{"compound": "scandium indium nitride Sc3In2N5", "space_group": "C2/m", "method": "PET-OMat-S+D3(BJ) (machine-learned potential)", "bulk modulus B [GPa]": 187}
{"compound": "hafnium zirconium selenide Hf2ZrSe6", "space_group": "C2/m", "method": "PET-OMAD-S (machine-learned potential)", "remark": "doubtful: it includes the strain energy of another functional's geometry", "formation energy per atom [eV atom⁻¹]": -1.33}
{"compound": "(100) PtNiGeSi surface", "space_group": "Pmn21", "system": "7.0-Å-thick slab", "method": "GGA-PBEsol", "γ_surf [J/m²]": 1.65}
{"compound": "gallium aluminum phosphide GaAlP2", "space_group": "P3m1", "system": "(11-20)-oriented surface, 9.6-Å-thick slab", "method": "DFT-LDA", "ionisation energy [eV]": 5.78}
{"compound": "rutile MgF2", "space_group": "P42/mnm", "system": "neutral Mg vacancy, 24-atom cell", "method": "GGA-PBEsol", "remark": "doubtful", "net magnetic moment of the simulation cell (spin only) [Bohr magnetons]": 2, "maximum local spin moment [Bohr magnetons]": 0.373}
{"compound": "(001) α-cristobalite SiO2 surface", "system": "5.3-Å-thick slab", "method": "GGA-PBEsol", "mean NN distance [Å]": 1.582, "z_max − z_min of the slab's atomic positions [Å]": 4.133, "smallest interatomic separation [Å]": 1.531}
{"compound": "α-VSO5", "space_group": "P4/n", "method": "r²SCAN", "maximum local spin moment [Bohr magnetons]": 1.061}
{"compound": "rubidium aluminum oxide RbAlO2", "space_group": "Pna21", "system": "(010)-oriented surface, 4.0-Å-thick slab", "method": "GGA-PBEsol", "E_vac − E_CBM [eV]": 1.99}
{"compound": "(110) orthorhombic SnS surface", "space_group": "Pnma", "system": "7.6-Å-thick slab", "method": "optB88-vdW", "γ_surf [J/m²]": 0.51}
{"compound": "Ni", "space_group": "Fm-3m", "system": "(110) surface, 9.9 Å film", "method": "GGA-PBE", "γ_surf [J/m²]": 2.25, "measured": "Ni (Fm-3m): mean surface energy = 2.28 J/m² (crystal-vapor)"}
{"compound": "magnesium zinc oxide Mg2ZnO3", "space_group": "P2/m", "method": "r2SCAN+rVV10", "calculated largest eigenvalue gap in the neighborhood of the Fermi level [eV]": 3.367, "calculated energy separation between the highest filled and lowest empty states [eV]": 3.367}
{"compound": "gallium aluminum arsenide GaAl2As3", "space_group": "I-4m2", "system": "(100)-oriented surface, 4.1-Å-thick slab", "method": "HSE06@PBE", "E_vac − E_CBM [eV]": 3.43}